Calculations on Hf3S3Se2Te (Cm) with vdW-DF-cx (remark: doubtful: the gap is so narrow that the bands may be crossed or inverted) yield a calculated E_gap of 0.1 eV.

With GLLB-SC, we obtain for Mo2O2ICl7 (P1) a calculated E_gap of 1.2 eV.